Calculated properties

Compound	Space group	Theory	Result
MoCdTeO₆	P4̄2₁m	r2SCAN+rVV10	elastic stiffness C11 124 GPa; elastic stiffness C12 88.6 GPa; elastic stiffness C13 31.4 GPa; elastic stiffness C33 90.1 GPa; elastic stiffness C44 19.0 GPa; elastic stiffness C66 44.6 GPa
Zn₆La₅Ba	Cmmm	r2SCAN meta-GGA	elastic stiffness C44 29.9 GPa; elastic stiffness C55 32.4 GPa; elastic stiffness C66 17.2 GPa
AuAgF₅	C2/c	r2SCAN+rVV10	elastic stiffness C11 41.5 GPa; elastic stiffness C12 13.9 GPa; elastic stiffness C13 47.1 GPa; elastic stiffness C22 44.0 GPa; elastic stiffness C23 44.0 GPa; elastic stiffness C33 142 GPa
SnIn₃Ba	Imm2	r2SCAN meta-GGA	elastic stiffness C44 20.9 GPa; elastic stiffness C55 24.8 GPa; elastic stiffness C66 14.4 GPa
GaZn₅Ca₆	Cmmm	r2SCAN meta-GGA	elastic stiffness C11 78.3 GPa; elastic stiffness C12 7.5 GPa; elastic stiffness C13 26.5 GPa; elastic stiffness C22 77.3 GPa; elastic stiffness C23 27.4 GPa; elastic stiffness C33 59.6 GPa
WBe12	I4/mmm	r2SCAN meta-GGA	elastic stiffness C11 420 GPa; elastic stiffness C12 -8.8 GPa; elastic stiffness C13 40.1 GPa; elastic stiffness C33 359 GPa; elastic stiffness C44 169 GPa; elastic stiffness C66 143 GPa
Ba₄HF₂₄P₃	P1̄	r2SCAN meta-GGA	elastic stiffness C11 73.1 GPa; elastic stiffness C12 17.1 GPa; elastic stiffness C13 12.8 GPa; elastic stiffness C22 46.6 GPa; elastic stiffness C23 20.6 GPa; elastic stiffness C33 60.8 GPa
Sc6FeTe2	P-62m	r2SCAN meta-GGA	elastic stiffness C11 124 GPa; elastic stiffness C12 56.2 GPa; elastic stiffness C13 43.9 GPa; elastic stiffness C33 103 GPa; elastic stiffness C44 57.6 GPa
Li₃Sb	Fm3̄m	r2SCAN meta-GGA	elastic stiffness C11 48.6 GPa; elastic stiffness C12 26.1 GPa; elastic stiffness C44 50.5 GPa
ZnAu₃Mg₂Y₃	Amm2	r2SCAN meta-GGA	elastic stiffness C11 98.2 GPa; elastic stiffness C12 73.4 GPa; elastic stiffness C13 76.5 GPa; elastic stiffness C22 115 GPa; elastic stiffness C23 57.4 GPa; elastic stiffness C33 109 GPa
MnFe₂Si	P4/mmm	r2SCAN meta-GGA	elastic stiffness C11 261 GPa; elastic stiffness C12 186 GPa; elastic stiffness C13 142 GPa; elastic stiffness C33 262 GPa; elastic stiffness C44 121 GPa; elastic stiffness C66 175 GPa
SnBa₅S₆	C2/m	r2SCAN+rVV10	elastic stiffness C44 36.3 GPa; elastic stiffness C55 36.4 GPa; elastic stiffness C66 26.3 GPa; elastic stiffness C15 -13.9 GPa; elastic stiffness C25 13.4 GPa; elastic stiffness C35 -0.1 GPa
SrPt2O4	I41/a	r2SCAN meta-GGA	elastic stiffness C16 21.8 GPa
CaSr₈P₆	R3̄	r2SCAN+rVV10	elastic stiffness C15 -11.3 GPa
CrIn₂F₆	P1̄	r2SCAN+U	elastic stiffness C11 63.0 GPa; elastic stiffness C12 33.4 GPa; elastic stiffness C13 25.7 GPa; elastic stiffness C22 61.0 GPa; elastic stiffness C23 14.1 GPa; elastic stiffness C33 50.6 GPa
Sc₆GeP₂Se₃	C2/m	r2SCAN meta-GGA	elastic stiffness C44 81.9 GPa; elastic stiffness C55 55.2 GPa; elastic stiffness C66 51.1 GPa; elastic stiffness C15 15.3 GPa; elastic stiffness C25 -7.2 GPa; elastic stiffness C35 -5.5 GPa
CuY₂Ge₂	C2/m	r2SCAN meta-GGA	elastic stiffness C11 153 GPa; elastic stiffness C12 64.9 GPa; elastic stiffness C13 41.0 GPa; elastic stiffness C22 171 GPa; elastic stiffness C23 57.3 GPa; elastic stiffness C33 179 GPa
BiCaO₃	R3	r2SCAN meta-GGA	elastic stiffness C15 -2.8 GPa
BiNa₃O₄	P2/c	r2SCAN meta-GGA	elastic stiffness C11 117 GPa; elastic stiffness C12 32.1 GPa; elastic stiffness C13 36.2 GPa; elastic stiffness C22 134 GPa; elastic stiffness C23 41.7 GPa; elastic stiffness C33 152 GPa
Ru₅TaSi₄	P4/mmm	r2SCAN meta-GGA	elastic stiffness C11 505 GPa; elastic stiffness C12 150 GPa; elastic stiffness C13 180 GPa; elastic stiffness C33 456 GPa; elastic stiffness C44 70.6 GPa; elastic stiffness C66 74.8 GPa
CoCa₃C₄	C2/m	r2SCAN meta-GGA	elastic stiffness C46 10.7 GPa
Bi₂SnBa₇O₂	I4/mmm	r2SCAN+rVV10	elastic stiffness C11 74.9 GPa; elastic stiffness C12 22.5 GPa; elastic stiffness C13 21.7 GPa; elastic stiffness C33 63.6 GPa; elastic stiffness C44 20.7 GPa; elastic stiffness C66 27.1 GPa
spinel MgLu₂Se₄	-	r2SCAN+rVV10	elastic stiffness C11 80.3 GPa; elastic stiffness C12 51.7 GPa; elastic stiffness C44 30.3 GPa
TlCr3S5	C2/m	r2SCAN meta-GGA	elastic stiffness C11 80.9 GPa; elastic stiffness C12 26.0 GPa; elastic stiffness C13 37.5 GPa; elastic stiffness C22 145 GPa; elastic stiffness C23 36.4 GPa; elastic stiffness C33 108 GPa